At the HSE06 level, K₃SbSeS₃ (space group R3c, #161) shows a calculated band gap E_g of 3.13 eV.
At the r2SCAN+U level, Sr2La3Co4FeO15 (space group R3m) shows a resistivity × MFP, worst axis of 57.4 ×10⁻¹⁶ Ω m² and a spin polarization P of the electric current of 100 %.